{"formula": "tetragonal sodium tetrahydroborate", "sg": "P42/nmc", "xc": "r2SCAN", "mean reaction energy for full H2 release [eV per molecule]": 1.08, "total mass fraction releasable as H2 [%]": 10.66}
{"formula": "hexagonal PtCaH6", "sg": "P63mc", "xc": "r2SCAN", "mean reaction energy for full H2 release [eV per molecule]": 0.61, "total mass fraction releasable as H2 [%]": 2.51}
{"formula": "Sc(BH4)3", "sg": "Fm-3c", "xc": "r2SCANh", "mean reaction energy for full H2 release [eV per molecule]": 0.28, "total mass fraction releasable as H2 [%]": 13.52}
{"formula": "tetragonal MnVH4", "sg": "P4/mmm", "xc": "r2SCAN", "mean reaction energy for full H2 release [eV per molecule]": 0.28, "total mass fraction releasable as H2 [%]": 3.67}